Calculated properties

At the DFT (r2SCAN) level, Hf on Sc's site in Al3Sc in Pm-3m (remark: not checked against measurements) shows a formation energy relative to that of Hf's most stable site (extreme Al-rich limit, where a native defect costs no energy) of 0.00 eV, a formation energy relative to that of Hf's most stable site (extreme Sc-rich limit, where a native defect costs no energy) of 0.00 eV and a formation energy relative to that of Hf's most stable site (chemical potentials midway between their two extremes) of 0.00 eV.

At the DFT (r2SCAN) level, Hf on Mo's site in MoSi2 in I4/mmm (remark: not checked against measurements) shows a formation energy relative to that of Hf's most stable site (extreme Mo-rich limit, where a native defect costs no energy) of 3.16 eV, a formation energy relative to that of Hf's most stable site (extreme Si-rich limit, where a native defect costs no energy) of 0.00 eV and a formation energy relative to that of Hf's most stable site (chemical potentials midway between their two extremes) of 0.00 eV.